First-principles data

| crystal | space group | system | functional | remark | result |
|---|---|---|---|---|---|
| NbW | Cmmm | - | r²SCAN | - | unscreened plasma frequency 8.13 eV; square root of the mean-square Fermi velocity 8.61 ×10⁵ m/s; product of resistivity and mean free path 6.84 ×10⁻¹⁶ Ω m²; smallest principal plasma frequency 8.10 eV; ω_p,max 8.18 eV; ρλ product along the best axis 6.77 ×10⁻¹⁶ Ω m² |
| InNbO4 | Cmcm | - | r²SCAN | - | heat of formation -2.37 eV per atom |
| La2Rh2Sn | Immm | 119Sn Mössbauer spectrum | r²SCAN | - | Sn isomer shift relative to CaSnO3 or SnO2 1.72 mm/s; nuclear quadrupole splitting of Sn -0.22 mm/s; electric field gradient V_zz at Sn 2.66 ×10²¹ V/m²; η of the EFG at Sn 0.25 |
| Sc4Ni3Rh | Pmmm | - | r²SCAN | - | PDOS(E_F) of scandium 3d orbitals per eV per atom of Sc 0.48; PDOS(E_F) of nickel 3d orbitals per eV per atom of Ni 0.49; PDOS(E_F) of rhodium 4d orbitals per eV per atom of Rh 0.25 |
| LiPbWF8 | I-4 | - | r²SCAN + SOC | - | spin contribution to the magnetization 0.08 T |
| Mn8Si2B3 | Pmmn | - | r²SCAN | - | average Bader volume per Mn atom 10.5 Å³; average Bader volume per Si atom 15.3 Å³; average Bader volume per B atom 8.8 Å³ |
| BiN2F3 | P2_1/m | - | r²SCAN+rVV10 | - | in-plane conduction-band effective mass 1.9 m₀; m*_DOS (electrons) 3.2 m₀; N_C (300 K) 1.4e+20 cm⁻³; energy separation to the next conduction band 0.26 eV; hole effective mass 3.3 m₀; in-plane hole effective mass 2.2 m₀ |
| Ni2Ir | Cmcm | - | r²SCAN | - | volume per atom 11.9 Å³/atom |
| MgNi7 | Fm-3m | - | r²SCAN | - | Mg local moment -0.04 μB |
| BaCuIn3 | I4mm | - | r²SCAN | metallic, and in good metals electrons carry most of the heat | carrier thermal conductivity at 300 K according to the Wiedemann–Franz law 47 W/m-K; Pugh's ratio B/G 1.73; longitudinal speed of sound 3.57 km/s; shear wave velocity 2.04 km/s; v_m 2.27 km/s; T_D 226 K; theoretical minimum κ_L 0.48 W/m-K |
| IrZn4 | C2/c | - | r²SCAN | - | heat of formation -0.25 eV per atom |
| La6Ge2Te3S | C2/m | - | r²SCAN+rVV10 | - | density of states at the Fermi energy 0.37 per eV per atom |
| Ag2NiF8 | P2_1/c | - | r²SCAN+U | - | effective mass of electrons 1.60 m₀ |
| CsCoRuF6 | P-1 | - | r²SCAN+U shifted to the HSE06 gap | - | n(589 nm) at 18° from the a axis 1.61; n at 589 nm along the indicatrix axis 57° from the crystallographic c axis 1.61; RI at 589 nm (vibration direction 59° from b) 1.65 |
| K2Cu3Zn(PO4)3F | P2_1/m | - | r²SCAN | - | calculated band gap 1.71 eV |
| Zr2BiAs | P6_3/mmc | - | r²SCAN | - | bulk elastic modulus 107 GPa |
| FeRuIrSi | F-43m | - | r²SCAN | - | avg. Bader charge (Fe) 0.80 e; avg. Bader charge (Ru) -0.46 e; avg. Bader charge (Ir) -1.17 e; avg. Bader charge (Si) 0.83 e |
| HoErCF2 | P3m1 | - | r²SCAN | - | m*_DOS (electrons) 1.3 m₀; N_C (300 K) 3.9e+19 cm⁻³; energy separation to the next conduction band 3.09 eV; hole effective mass 2.3 m₀; m_h* (DOS) 7.9 m₀; effective valence band density of states (300 K) 5.6e+20 cm⁻³ |
| CrTiSnO6 | P4_2nm | - | r²SCAN+U | - | magnitude of the Cr spin magnetic moment with spin-orbit coupling 1.77 μB; total spin moment (SOC included) 2.00 μB per formula unit |
| La2Cu2Zn3 | C2/m | - | r²SCAN | - | electric field gradient V_zz at La 15.0 ×10²¹ V/m²; η of the EFG at La 0.37; La NQCC (absolute value) 74.9 MHz; highest nuclear quadrupole resonance frequency of lanthanum 15.8 MHz; electric field gradient V_zz at Cu 4.23 ×10²¹ V/m²; η of the EFG at Cu 0.28 |
| Tl3MnSe4 | I-43m | - | r²SCAN+rVV10 | - | closest Mn–Se contact distance 2.27 Å; closest Tl–Se contact distance 3.13 Å |
| Ti3Pd4Au | Pmma | - | r²SCAN | - | density of states at the Fermi energy 0.63 per eV per atom |
| Sr2Ni4Sn3Ge | P-4m2 | - | r²SCAN | - | avg. Bader charge (Sr) 1.38 e; avg. Bader charge (Ni) -0.50 e; avg. Bader charge (Sn) -0.13 e; avg. Bader charge (Ge) -0.35 e |
| Y2Pd5Ga4 | Fmmm | - | r²SCAN | - | interband contribution to ε_2 at 3 eV 10; interband contribution to ε_2 at 5 eV 6.3 |